DFT results

PBEsol ΔSCF on r²SCAN+rVV10 geometries predicts that a Cl atom (in Cl3Zr; bonded to Zr) of reacted ZrCl4 (split into Cl3Zr (on Hf and O) and Cl (on Hf)) on surface-hydroxylated m-HfO2(-111) (2.3 OH_t and 2.3 OH_br per nm²) (coverage 0.76 per nm²) (remark: not checked against measurements; other products may be lower) has a Cl 2p3/2 binding energy shift relative to Cl bonded to Zr in gas-phase ZrCl4 of -2.64 eV.

optB86b-vdW predicts that a WSSe-on-MoSe2 heterobilayer in AbA BaB registry (Se-W-S with Se at the interface) (sites lettered from the bottom, anions in capitals, strained to a common lattice) (remark: not checked against measurements) has an electrostatic potential difference (vacuum above minus vacuum below) of -680.9 mV, an interlayer shear phonon frequency with the layers treated as rigid of 17.5 cm-1 and a layer-breathing mode (LBM) frequency for rigid layers of 29.2 cm-1.

HSE06 on r²SCAN geometries predicts that an O atom (bonded to 4 In; to 3 In without the defect; 2.99 Å from the defect) at interstitial H (charge -1; as a hydroxyl; nearest metals In at 2.6 Å, In at 2.6 Å, In at 2.6 Å, In at 2.7 Å and In at 3.4 Å) in amorphous In-Ga-Zn-O (In:Ga:Zn = 10:1:1) (remark: such values missed their lab check; a learned potential made the glass; it may ionize in a larger cell; metals trap two of the electrons, and in HSE06 such forms are almost never as stable as charge +1) has a NQCC C_Q for ¹⁷O of -3.32 MHz.

HSE06 on r²SCAN+rVV10 geometries predicts that SrGeO3 (ilmenite type) (stress-free) (remark: not checked against measurements; the ilmenite-type cell's phonons weren't tested) has an E_rel (perovskite reference) of 310.1 meV per formula unit.

r²SCAN ΔSCF predicts that As on the Al site (As_Al) in sapphire (Al2O3) (charge -2, atom: As with 3 O at 2.00 Å, part of the defect) (remark: such values missed their lab check) has an As 3d core-level shift with respect to As_Al in the +2 charge state of -6.33 eV, an initial-state contribution to the As 3d core-level shift relative to substitutional As on the Al site in charge state +2 of -6.83 eV and a final-state component of the As 3d CLS (vs. As_Al with q = +2) of 0.50 eV.

DD-PBE0 predicts that nitrogen incorporated in place of oxygen in the amorphous InGaZnO4 network (at an O site originally bonded to Ga at 2.02 Å, In at 2.11 Å, In at 2.16 Å, In at 2.29 Å) (remark: a learned potential made the glass; not checked against measurements, and a related check on crystals missed; a single hole may be bound too weakly; one site in one model; includes a lasting rearrangement of the glass) has a defect correlation energy U_eff of -0.39 eV.

r²SCAN-D4//ωB97X-D3(BJ) gives the gas-phase WF6 + AlH3 ligand-exchange product complex before dissociation into WHF5 and AlH2F (singlet) (remark: not checked against measurements) a H(298 K) − ΣH(free reactants, 298 K) of -168.0 kJ/mol.

DFT-r2SCAN predicts that interstitial P (P_i) in 4H-SiC (in the lowest form on its migration path) (remark: a rival form or path lies close; not checked against measurements) has a lowest principal value of the defect elastic dipole, q = +3, Fermi energy at the valence-band maximum (expansion positive) of 26.5 eV, a P2 (principal elastic dipole components ordered P1 ≤ P2 ≤ P3, positive = expansive), q = +3, EF = E_VBM of 33.2 eV and a maximum eigenvalue of the elastic dipole tensor Pij for q = +3 and EF = E_VBM (positive = expansive) of 44.3 eV.

r²SCAN+rVV10 gives germanium-doped Pca2_1 ZrO2 (6.25% of cation sites) with the dopants filling neighbouring cation planes perpendicular to the polar c axis successively (stress-free, Zr30Ge2O64 cell, uniform polarization reversal through the tetragonal structure) a cell volume per cation at the saddle point of 33.92 Å³ and a calculated electronic band gap (at the transition state) of 4.50 eV.

rev-vdW-DF2 predicts that I in place of one Nb atom 1.2 Å below the Si-terminated NbSi2(10-12) surface (I relaxes off the site) (remark: this method missed its lab check on pure metals; a host atom moved far off its site) has an E_f(I_Nb) vs. HI(g) − 0.5 H2(g) and solid Nb of 0.94 eV.

harmonic transition-state theory on r²SCAN+rVV10//rev-vdW-DF2 gives the reaction CHC* → CH* + C* on Pt(111) (remark: the same calculation in rev-vdW-DF2 missed its lab check on barriers) a log10(k1/s⁻¹), forward step, T = 200 °C of 6.3, a log10(k1/s⁻¹), forward step, T = 300 °C of 7.4, a log10(k1/s⁻¹), forward step, T = 400 °C of 8.1 and a lg(k_rev/s⁻¹) at 300 °C, site-normalised, unit coverages of -0.9.

r²SCAN+rVV10 gives HCOOH adsorbate on a hydroxylated Y2O3(111) surface (bixbyite structure) with a bridging OH coverage of 3.1 per nm² (coverage 0.52 per nm², intact) (remark: at best metastable, as a reacted form is lower in r2SCAN+rVV10) a Q_Bader(adsorbate), net of -0.28 e and an E_vac(after adsorption) − E_vac(before adsorption) of 0.30 eV.